{"compound": "ordered Sn0.5Si0.5Se2", "space_group": "C2, #5", "method": "DFT-PBE", "remark": "doubtful", "directional harmonic mean hole mass ⟨1/m_h*⟩⁻¹ [m0]": 1.241}
{"compound": "thortveitite (scandium disilicate)", "space_group": "C2/m, #12", "method": "DFT-PBEsol", "directional harmonic mean hole mass ⟨1/m_h*⟩⁻¹ [m0]": 3.106}
{"compound": "GaAl6PAs6", "space_group": "Imm2, #44", "method": "PBE+D3", "directional harmonic mean hole mass ⟨1/m_h*⟩⁻¹ [m0]": 0.250}
{"compound": "HfGeTiSiO8", "space_group": "I-4m2, #119", "system": "10 GPa", "method": "revTPSS", "directional harmonic mean hole mass ⟨1/m_h*⟩⁻¹ [m0]": 7.266}
{"compound": "spinel silicon nitride", "system": "biaxial ε_∥ = +0.75%, (001) plane", "method": "DFT-r2SCAN", "remark": "doubtful", "directional harmonic mean hole mass ⟨1/m_h*⟩⁻¹ [m0]": 0.757}
{"compound": "scandium tantalum vanadium oxide (Sc2TaVO8)", "space_group": "I-4, #82", "system": "biaxial ε_∥ = -1%, (001) plane", "method": "DFT-r2SCAN", "directional harmonic mean hole mass ⟨1/m_h*⟩⁻¹ [m0]": 2.258, "elastic strain energy [meV per atom]": 2.828, "average in-plane normal stress (+ tensile, − compressive) [GPa]": -4.314}
{"compound": "Na2YSe2F", "space_group": "Cmmm, #65", "method": "DFT-PBEsol", "directional harmonic mean hole mass ⟨1/m_h*⟩⁻¹ [m0]": 0.815, "G_Hill [GPa]": 24.82, "Young's modulus (Voigt–Reuss–Hill average) [GPa]": 63.45, "Poisson's ratio ν_H in the Hill approximation": 0.278, "longitudinal sound speed in the polycrystalline material [km s⁻¹]": 4.701}
{"compound": "ordered GeS0.25Se0.75", "space_group": "Pm, #6", "system": "biaxial ε_∥ = -1%, (001) plane", "method": "GLLB-SC", "directional harmonic mean hole mass ⟨1/m_h*⟩⁻¹ [m0]": 0.669}
{"compound": "Ge8SSe4Te3", "space_group": "Pm", "system": "+4.5% uniaxial strain along [010], other dimensions held", "method": "DFT-r2SCAN", "directional harmonic mean hole mass ⟨1/m_h*⟩⁻¹ [m0]": 0.361}
{"compound": "calcium beryllium nitride (CaBe2N2)", "space_group": "P-3m1, #164", "method": "WC", "directional harmonic mean hole mass ⟨1/m_h*⟩⁻¹ [m0]": 0.563}
{"compound": "ordered Hg0.25Zn0.75S", "space_group": "P3m1, #156", "system": "biaxial ε_∥ = +1.5%, (0001) plane", "method": "DFT (LDA)", "directional harmonic mean hole mass ⟨1/m_h*⟩⁻¹ [m0]": 0.324}
{"compound": "scandium aluminate", "space_group": "R3c, #161", "method": "PW91", "directional harmonic mean hole mass ⟨1/m_h*⟩⁻¹ [m0]": 1.128}
{"compound": "Mg2Cd3S4Se", "space_group": "R3m, #160", "method": "DFT-PBEsol", "directional harmonic mean hole mass ⟨1/m_h*⟩⁻¹ [m0]": 0.451}
{"compound": "SnSiO4", "space_group": "Cc", "system": "-1.2% uniaxial strain along [010]", "method": "DFT-r2SCAN", "remark": "doubtful", "directional harmonic mean hole mass ⟨1/m_h*⟩⁻¹ [m0]": 3.911}
{"compound": "zinc indium aluminum oxide (Zn2InAl3O8)", "space_group": "Cm, #8", "system": "[100] axis strained by +2%, remaining dimensions unchanged", "method": "DFT-PBE", "remark": "doubtful", "directional harmonic mean hole mass ⟨1/m_h*⟩⁻¹ [m0]": 1.972}
{"compound": "magnesium zinc oxide (Mg2ZnO3)", "space_group": "P-6m2, #187", "system": "biaxial ε_∥ = +1%, (0001) plane", "method": "DFT-r2SCAN", "directional harmonic mean hole mass ⟨1/m_h*⟩⁻¹ [m0]": 1.895, "elastic strain energy [meV per atom]": 1.666, "average in-plane normal stress (+ tensile, − compressive) [GPa]": 2.447}
{"compound": "Mg2Zn2S2SeTe", "space_group": "P1, #1", "method": "DFT-PBE", "directional harmonic mean hole mass ⟨1/m_h*⟩⁻¹ [m0]": 0.438}
{"compound": "WMo3S3Te5", "space_group": "Pm, #6", "method": "DFT-r2SCAN", "directional harmonic mean hole mass ⟨1/m_h*⟩⁻¹ [m0]": 1.844}
{"compound": "manganese yttrium niobium oxide (Mn2YNbO6)", "space_group": "Cc, #9", "method": "DFT-PBE", "remark": "doubtful", "directional harmonic mean hole mass ⟨1/m_h*⟩⁻¹ [m0]": 4.135}
{"compound": "cinnabar-type mercuric oxide", "space_group": "P3_121, #152", "method": "r2SCAN+rVV10", "directional harmonic mean hole mass ⟨1/m_h*⟩⁻¹ [m0]": 1.525}
{"compound": "LaSc4InN6", "space_group": "C2/m", "method": "DFT (LDA)", "directional harmonic mean hole mass ⟨1/m_h*⟩⁻¹ [m0]": 0.567}
{"compound": "WMoSe3Te", "space_group": "P3m1", "method": "rev-vdW-DF2", "directional harmonic mean hole mass ⟨1/m_h*⟩⁻¹ [m0]": 1.172}
{"compound": "potassium triselenide", "space_group": "Cmc2_1, #36", "system": "biaxial ε_∥ = -3%, (010) plane", "method": "DFT-PBE", "directional harmonic mean hole mass ⟨1/m_h*⟩⁻¹ [m0]": 1.348, "elastic strain energy [meV per atom]": 6.645, "average in-plane normal stress (+ tensile, − compressive) [GPa]": -1.036}
{"compound": "Na2TaAsO6", "space_group": "R-3, #148", "method": "DFT-PBE", "directional harmonic mean hole mass ⟨1/m_h*⟩⁻¹ [m0]": 2.239}
{"compound": "In6AlP5As2", "space_group": "R3m, #160", "system": "+3% biaxial strain in (0001), no Poisson relaxation", "method": "LAK", "directional harmonic mean hole mass ⟨1/m_h*⟩⁻¹ [m0]": 0.220}
{"compound": "aluminum nitride", "space_group": "P6_3/mmc, #194", "system": "uniaxially strained by +0.75% along [11-20]", "method": "PBEsol+D3", "directional harmonic mean hole mass ⟨1/m_h*⟩⁻¹ [m0]": 0.683, "elastic strain energy [meV per atom]": 0.848, "uniaxial normal stress (compression negative) [GPa]": 4.251}
{"compound": "gallium aluminum arsenide (GaAl2As3)", "space_group": "Imm2, #44", "method": "DFT-r2SCAN", "directional harmonic mean hole mass ⟨1/m_h*⟩⁻¹ [m0]": 0.222}
{"compound": "Ba2Hf2O5S", "space_group": "I4/mmm, #139", "system": "uniaxially strained by -1.5% along [110]", "method": "DFT-PBE", "directional harmonic mean hole mass ⟨1/m_h*⟩⁻¹ [m0]": 0.504, "elastic strain energy [meV per atom]": 2.935, "uniaxial normal stress (compression negative) [GPa]": -3.764}
{"compound": "ordered AlAs0.5Sb0.5", "space_group": "R3m, #160", "method": "DFT-PBEsol", "directional harmonic mean hole mass ⟨1/m_h*⟩⁻¹ [m0]": 0.201}
{"compound": "Ga2Al2AsP3", "space_group": "Fmm2, #42", "system": "uniaxially strained by +1% along [010]", "method": "PBEsol+D3(BJ)", "directional harmonic mean hole mass ⟨1/m_h*⟩⁻¹ [m0]": 0.244}
{"compound": "zinc bismuth telluride (ZnBi2Te4)", "system": "2D sheet, +2.4% in-plane biaxial strain", "method": "DFT-PBE", "remark": "doubtful", "directional harmonic mean hole mass ⟨1/m_h*⟩⁻¹ [m0]": 0.413}
{"compound": "ordered W0.5Mo0.5O3", "space_group": "P2_1/m, #11", "system": "+3% biaxial strain in (001), no Poisson relaxation", "method": "WC", "directional harmonic mean hole mass ⟨1/m_h*⟩⁻¹ [m0]": 1.842}